Simulation summary

tantalum nitride (P6̄m2, no. 187), along: 0 0 1
functional: PBEsol
ideal tensile strength: 104.5 GPa
tensile strain at the peak stress: 22 %